Calculated properties

Task: estimate the transition-state theory on rev-vdW-DF2//r²SCAN+rVV10 result for the reaction H* + H* → H2(g) (recombinative desorption) at the two atoms of one dimer (Si-H and Si-H) on Si(001)-(2×1):H at an in-plane strain of +3.0% (2.51 nm² slab cell) (remark: r2SCAN+rVV10 missed its lab check on barriers).
Answer: log₁₀ of the first-order rate constant for barrier crossing at 400 °C, in s⁻¹ -4.8, log₁₀ of the first-order rate constant for barrier crossing at 600 °C, in s⁻¹ -0.6, log₁₀ of the first-order rate constant for barrier crossing at 800 °C, in s⁻¹ 2.0 and log₁₀ of the first-order rate constant for barrier crossing at 1000 °C, in s⁻¹ 3.9